With r2SCAN, we obtain for an O atom (bonded to 3 In and 1 Ga; 3.65 Å from the defect) at an O vacancy (charge 0; the missing O was bonded to 1 In and 3 Zn; nearest metals In at 1.6 Å, Zn at 1.8 Å, Zn at 2.2 Å, Zn at 2.6 Å and In at 3.2 Å) in glassy InGaZnO4 (remark: such values missed their lab check; a learned potential made the glass; the sign means little, as η is near 1) a C_Q (e²qQ/h) of ¹⁷O of -1.73 MHz and an asymmetry parameter of the nuclear quadrupole interaction of 0.92.